Computed values

At the r²SCAN level, Nb on the Mo site (Nb_{Mo}) in C3 Mo2 W1 [#187] (with 12.5% niobium) shows an a of 2.924 Å, a unit cell dimension c of 8.503 Å, a mean distance between the dopant and its 6 nearest neighbours of 2.234 Å and a change in average atomic volume of 0.838 %.
At the PBE+D3(BJ) level, Bi2Sb2Se3Te3 [Cm] shows an a of 20.04 Å, a unit cell dimension b of 4.200 Å, a unit cell dimension c of 7.245 Å, a crystallographic density Dx of 7.014 g/cm^3, a mean nearest-neighbour distance of 2.902 Å and an interaxial angle β in the conventional cell of 95.96 °.